Compound; Symmetry; System; Method; Remark; Result
the gas-phase dissociation WH5⁺ (rearranged) → WH4⁺ + H; -; -; ωB97M-V//ωB97X-D3(BJ); not checked against measurements; ΔE_diss(0 K) 2.67 eV
Si₂H₆* → SiH₃SiH₂* + H* on the Si-terminated Mo₃Si(110) surface; -; -; harmonic transition-state theory on RPBE//rev-vdW-DF2; the barrier may be too low, as DFT didn't follow the whole path; log10 of the reaction probability per gas-surface collision at 300 °C 0.0
amorphous oxide with a metal composition of In:Ga:Zn = 2:2:1; -; "O atom (bonded to 1 In and 2 Ga; 3.66 Å from the defect) at interstitial H (charge -1; as a hydroxyl; nearest metals Ga at 2.4 Å, Zn at 2.4 Å, Ga at 2.6 Å, In at 2.8 Å and Zn at 2.9 Å)"; HSE06 on r2SCAN geometries; "such values missed their lab check; a learned potential made the glass; it may ionize in a larger cell; metals trap two of the electrons, and in HSE06 such forms are almost never as stable as charge +1"; nuclear quadrupole coupling constant C_Q of ¹⁷O 4.54 MHz
clean copper (111) surface; -; "RuO4 adsorbed on a full inhibitor layer of butanethiol (bound by BuSH → C4H9S* + ½ H2; 6.1 per nm²), cell footprint 1.48 nm²"; r2SCAN+rVV10; the adsorbed precursor is ionized, so this holds only at about one per cell; "closest approach of the molecule's O to any inhibitor H atom 2.42 angstrom; Ru height of the precursor above the pristine layer's top heavy atom 3.0 angstrom; net Bader charge on the adsorbed molecule -0.46 e"
the reaction AlH(N(CH3)2)2* → Al(N(CH3)2)2* + H* on Al/Co-terminated CoAl(110); -; -; RPBE//rev-vdW-DF2; -; "intrinsic activation energy of the surface step, from the adsorbed reactant 0.07 eV; transition-state energy relative to the gas-phase reactant -1.74 eV"
4H-SiC; P63mc; interstitial H next to interstitial O, 4H polytype, charge 0, spin 1/2, about C1 symmetry, nucleus: C with 4 Si at 1.87 to 1.90 Å, 4.48 Å from the atom with the most spin; hybrid DFT (HSE06); this charge is never the stable one; "principal ¹³C hyperfine coupling constant of smallest magnitude 24.7 MHz; ¹³C hyperfine tensor eigenvalue with the second-largest absolute value 24.8 MHz; largest-magnitude principal value of the ¹³C hyperfine tensor 27.9 MHz; core-polarization correction to the ¹³C Fermi-contact hyperfine coupling -0.48 MHz"
wurtzite AlN with La on 8.33% of the cation sites, with the dopants confined to every second basal plane; -; stress-free, Al44La4N48 cell, single domain; r2SCAN+rVV10; -; "clamped-ion piezoelectric constant e33 -0.54 C/m2; internal-strain term of e33 1.80 C/m2; elastic stiffness coefficient C33, clamped-ion contribution 446 GPa"
amorphous SiO₂ surface with a coverage of 4.1 OH/nm²; -; etch step (*O)3SiF + H2S(g) → (*O)2SiF(SH) + *OH (H2S breaking the Si-O back bond), Si center, neighbors before reaction F (1.58 Å), O (1.60 Å), O (1.61 Å) and O (1.63 Å), scission of the 1.63 Å bond, 1.45 nm² cell; RPBE//r2SCAN+rVV10; "r2SCAN+rVV10 missed its lab check on barriers; one patch of a glass that a learned potential made; one site of one small amorphous model; the reference surface relaxed to a lower form; the surface is metastable, as it has a lower form"; "activation energy from the adsorbed state 1.79 eV; ETS (relative to separated reactants) 1.87 eV; reverse activation barrier 2.29 eV; Ea,overall (largest value of later-state energy minus earlier-state energy) 1.87 eV"
purple gold (AuAl₂); -; monocrystalline with (111) top facet, current flow in the plane of that facet and normal to [101̄], zero surface specularity; r2SCAN + a Boltzmann size-effect model; "not checked against measurements; its bulk resistivity comes from a calculation that missed its lab check"; "square-wire resistivity at 295 K and 5 nm linewidth 26.0 μΩ cm; square-wire resistivity at 295 K and 10 nm linewidth 15.8 μΩ cm; square-wire resistivity at 295 K and 20 nm linewidth 10.7 μΩ cm"
amorphous oxide with a metal composition of In:Ga:Zn = 5:1:3; -; "O atom (bonded to 2 In, 1 Ga and 1 Zn; 2.50 Å from the defect) at interstitial H (charge -1; as H on metal; nearest metals Zn at 1.7 Å, Ga at 1.7 Å, Zn at 2.8 Å, Zn at 2.9 Å and Ga at 3.1 Å)"; DFT (r2SCAN); "not checked against measurements; a learned potential made the glass; usually not the lowest form at this charge; includes a lasting rearrangement of the glass; without the cell's charged background, about 0.2 eV higher per unit of positive charge; with the core hole its sign may differ"; "initial-state ΔBE(O 1s) vs. the O mean in the defect-free film -0.11 eV; initial-state ΔBE(O 1s) vs. the same atom without the defect -0.13 eV"
SiMe3(NMe2) adsorbed on bare cubic TaN(100), distorted; -; coverage 0.65 per nm², intact; rev-vdW-DF2; "the thin slab distorts; the surface is metastable, as it has a lower form; at best metastable, as a reacted form is lower in r2SCAN+rVV10"; shortest interfacial N-Ta bond, adsorbate N to substrate Ta 2.48 angstrom
monoclinic HfO2; P21/c; Ir on Hf's site, charge -1, atom: O with 3 Hf at 2.06 to 2.11 Å, 2.9 Å from the defect; HSE06 ΔSCF on r2SCAN geometries; such values missed their lab check; "O 1s core-level shift relative to the same site in the perfect crystal -0.99 eV; O 1s XPS chemical shift vs. the mean of all oxygen sites in the defect-free crystal -0.73 eV"
β-Ga2O3 (C2/m) with La on 8.33% of the Ga sites (3.2×10²¹ cm⁻³); -; periodic array of neutral dopants, site beside 6 O, at the undoped r2SCAN lattice, no spin-orbit coupling; DFT (r2SCAN); not checked against measurements; "ΔE on doping of the lowest split VBM level -0.067 eV; spectral weight (SW) of the lowest of the levels split from the top of the valence band 68 %; change in energy with doping of the next-to-lowest level arising from valence band edge splitting 0.024 eV; share of the valence-band-edge spectral weight in the second-lowest split level 7 %"
gallium monoarsenide (GaAs); F4̄3m, #216; As monovacancy at the (111) extrinsic SF, q = +1, with respect to the same defect in the bulk on the polar fault's low-energy side; PBEsol on rescaled r2SCAN geometries (VASP); "not checked against measurements; uncertain by about 0.005 eV from the potential step across the fault"; "E_site at d = 1.2 Å from the fault center (cation-face side, cubic layer) -0.034 eV; segregation energy E_seg (negative if favourable) in locally hexagonal stacking, 2.0 Å from the fault centre on the anion-face side -0.049 eV"
clean Si(001)-2×1; -; reaction SiHCl3(g) → SiCl3* + H* (dissociative adsorption) at neighbouring atoms of two dimers in one row (bare Si and bare Si), 2.36 nm² cell; transition-state theory on RPBE//r2SCAN+rVV10; "r2SCAN+rVV10 missed its lab check on barriers; the path was followed in a higher electronic state"; "common logarithm of the barrier-crossing frequency per free site, in s⁻¹, from the gas at 1 Torr and 400 °C -2.8; common logarithm of the barrier-crossing frequency per free site, in s⁻¹, from the gas at 1 Torr and 600 °C -1.8; common logarithm of the barrier-crossing frequency per free site, in s⁻¹, from the gas at 1 Torr and 800 °C -1.1; common logarithm of the barrier-crossing frequency per free site, in s⁻¹, from the gas at 1 Torr and 1000 °C -0.6"
adlayer of TiCp on Al-terminated γ-TiAl(110); -; 1.83 nm² of surface per periodic cell; RPBE//rev-vdW-DF2; not checked against measurements; average formation energy per adsorbate with respect to solid Ti, CH₄ gas and H₂ gas, 2.7 adsorbates/nm² 5.16 eV
Al occupying Si sites at the (211) twin boundary of C11b WSi₂; -; area per solute atom of 0.85 nm²; DFT (r2SCAN); not checked against measurements; energy of the solute at its most stable segregation site minus that on a substitutional site in bulk WSi₂ -0.64 eV
GaEt3 adsorbed on bare InP(110); -; molecularly adsorbed at 0.68 per nm²; r2SCAN+rVV10; -; "distortion energy of the surface on adsorption 0.18 eV; adsorbate contribution to the deformation energy 0.54 eV; interaction energy (E_int) of the distorted fragments, adsorbate and surface -2.24 eV; nonlocal dispersion contribution to the adsorption energy -0.52 eV"
SiCl₂OCH(CH₂N(CH₃)₂)(CH₃) on the NiSi(111) surface terminated by both Ni and Si; -; -; RPBE//rev-vdW-DF2; the same calculation in rev-vdW-DF2 missed its lab check; formation energy (against CH4(g), NH3(g), H2O(g), SiH4(g), HCl(g) and H2(g)) 3.56 eV
SiO₂/Si₀.₇₅Ge₀.₂₅(110) system with the in-plane lattice parameter fixed to that of Si; -; "Si atom (bonded to 3 Si at 2.33 to 2.36 Å and 1 Ge at 2.43 Å; 0.9 Å into the Si0.75Ge0.25 from the interface) in a stack"; r2SCAN ΔSCF on HSE06 geometries; "atoms' shifts narrowly missed their lab check; one small model of the interface; the frozen core made Si's shifts 12% too large in test molecules"; Si 2p core-level shift with respect to the mean binding energy in the Si₀.₇₅Ge₀.₂₅ interior -0.20 eV
oxygen vacancy in amorphous In–Ga–Zn–O (In:Ga:Zn = 3:1:2); -; -; DD-PBE0; "a learned potential made the glass; not checked against measurements; only 13 of 28 sites gave a value; in r2SCAN it would probably ionise first at most sites; a larger cell would probably lower r2SCAN's barrier at most sites"; standard deviation among sites of the lowest single-hop migration barrier of the vacancy, charge state 0 0.41 eV
copper dialuminide (CuAl₂); I4/mcm, #140; vacancy-mediated titanium diffusion, replacing aluminum, with an aluminum-site vacancy as its partner; optB86b-vdW on r2SCAN geometries; the same calculation in r2SCAN missed its lab check; activation energy for diffusion with a frozen-in vacancy concentration 0.59 eV
Hf-Al compound HfAl; Cmcm, #63; Nᵢ; DFT (r2SCAN); -; "relaxation volume V_rel calculated with a supercell of 192 lattice sites 1.3 Å3; nearest defect atom–Al distance 2.07 angstrom"
antipolar orthorhombic (Pbca) Hf0.5Zr0.5O2 with Sc on 6.25% of the cation sites and compensating vacancies on 1.56% of the O sites; -; clamped to the polar phase's (111) plane at 0% biaxial strain, in its own lowest orientation, one quasi-random Hf15Zr15Sc2O63 cell; DFT (r2SCAN); not checked against measurements; total energy relative to the ferroelectric orthorhombic (Pca2_1) film -10.4 meV per formula unit